{"compound": "rutile titania(001) surface", "system": "8.8 Å thick", "method": "LDA", "computed band gap E_g [eV]": 2.5, "measured": "bulk TiO2 (rutile, P42/mnm): band gap = 3.0 eV"}